- polar orthorhombic HfO2 in Pca2_1, complex formed by O-site N and Hf-site Sc, charge +3, spin 1/2, on the O site with 3 Hf at a mean 2.10 Å, about C1 symmetry, nucleus: Hf with 6 O at 2.04 to 2.23 Å and 1 N at 2.30 Å, 2.3 Å from the atom with the most spin: HSE06 (remark: the electron may be partly the host's own; the isotropic part lacks core polarization) Hf-177 isotropic HFCC -8.30 MHz, ¹⁷⁷Hf anisotropic hyperfine parameter b (A∥ = a + 2b) 0.85 MHz